## Pt9Zn2In (P4/mmm, No. 123)
r2SCAN results
absorption cross section per unit volume of a small sphere in water from 400 to 700 nm: 13 μm²/μm³
absorption cross section per unit volume of a small sphere in water from 700 to 1350 nm: 4.6 μm²/μm³

## Rh4AuZn5 (P4/mmm)
r2SCAN results
absorption cross section per unit volume of a small sphere in water from 400 to 700 nm: 19 μm²/μm³
absorption cross section per unit volume of a small sphere in water from 700 to 1350 nm: 6.2 μm²/μm³

## Bi3Sb (Pmm2, No. 25)
r2SCAN+rVV10 results
absorption cross section per unit volume of a small sphere in water from 400 to 700 nm: 6.4 μm²/μm³
absorption cross section per unit volume of a small sphere in water from 700 to 1350 nm: 1.6 μm²/μm³

## IrPtCu2 (R-3m, No. 166)
r2SCAN results
absorption cross section per unit volume of a small sphere in water from 400 to 700 nm: 15 μm²/μm³
absorption cross section per unit volume of a small sphere in water from 700 to 1350 nm: 3.3 μm²/μm³

## Au4Al2Sn (R-3m)
r2SCAN results
absorption cross section per unit volume of a small sphere in water from 400 to 700 nm: 9.6 μm²/μm³
absorption cross section per unit volume of a small sphere in water from 700 to 1350 nm: 2.4 μm²/μm³

## La3Ag2Sn (Cmmm, No. 65)
r2SCAN results
absorption cross section per unit volume of a small sphere in water from 400 to 700 nm: 20 μm²/μm³
absorption cross section per unit volume of a small sphere in water from 700 to 1350 nm: 6.3 μm²/μm³

## LaHf4Se8 (R-3m, No. 166)
r2SCAN+rVV10 results
absorption cross section per unit volume of a small sphere in water from 400 to 700 nm: 15 μm²/μm³
absorption cross section per unit volume of a small sphere in water from 700 to 1350 nm: 14 μm²/μm³

## Pt4Cu5Al (P-1, No. 2)
r2SCAN results
absorption cross section per unit volume of a small sphere in water from 400 to 700 nm: 17 μm²/μm³
absorption cross section per unit volume of a small sphere in water from 700 to 1350 nm: 5.1 μm²/μm³